TiMoB₄ (titanium molybdenum boride) [Immm]
functional: r²SCAN
reflectance at a wavelength of 58.4 nm from time-dependent density functional theory: 36.3 %
reflectance at a wavelength of 30.4 nm from time-dependent density functional theory: 1.56 %
TD-DFT optical penetration depth δ_p at λ = 58.4 nm: 7.2 nm
TD-DFT optical penetration depth δ_p at λ = 30.4 nm: 10.4 nm

Mn₃SnGe₂ (manganese tin germanide) [P6/mmm]
functional: r²SCAN
maximum local moment m_max: 3.24 μB
magnetic polarization J: 0.00 T
absolute value of the spin polarization at E_F: 0.00 %
energy of the lowest non-ferromagnetic order relative to the ferromagnetic state: -17 meV per magnetic atom

trilithium tantalate (Li₃TaO₄) [C2/m], (130) surface plane
functional: GGA-PBEsol
E_surf: 0.99 J/m²

ordered Na₀.₅Li₀.₅N₃ [Pnma]
functional: r2SCAN+rVV10
formation energy: -0.17 eV per atom

Au₃Cr₁₁O₁₈ (gold chromium oxide) [P-1]
functional: r2SCAN+U
bulk modulus K: 192 GPa

Ba₃As (barium arsenide) [C2/m]
functional: r2SCAN+rVV10
maximum local moment m_max: 0.06 μB
magnetic polarization J: 0.05 T
absolute value of the spin polarization at E_F: 7 %

AgCuAl₂Te₄ (silver copper aluminum telluride) [I-4]
functional: DD-RSH-CAM with spin-orbit coupling
theoretical E_gap: 2.31 eV

Sr₂CaTi₃Pd₆Sb₆ [Fdd2], temperature: 300
functional: r²SCAN
lattice contribution to the c-axis thermal conductivity at room temperature from Boltzmann transport theory at the r2SCAN level: 1.63 W/m·K

Ba₄MgSb₃O₁₂ [Im-3m]
functional: r²SCAN
formation energy: -2.43 eV per atom

MgTiVN₃ (magnesium titanium vanadium nitride) [P6₃mc]
functional: a learned potential, on a structure that the potential relaxed and DFT didn't
volume after relaxation with a machine-learning interatomic potential instead of DFT: 9.19 Å³/atom
MLIP formation energy (MLIP-relaxed structure, no DFT relaxation): -1.321 eV per atom
MLP-predicted formation energy with respect to competing phases for a structure relaxed by the MLP only, without DFT: 33 meV per atom

Ti₃BeB₅ (titanium beryllium boride) [P-62m]
functional: r²SCAN
energy above the lowest-energy combination of other phases: 18 meV per atom
N(E_F): 0.20 per eV per atom

SmCuO₃ (samarium copper oxide) [R-3c]
functional: r2SCAN+U
bulk modulus K: 186 GPa